DFT results

Within DFT (PBEsol), Sr3CdIn2Al6Sb3 [P31m] is found to have a cell volume per atom of 27.4 Å3/atom.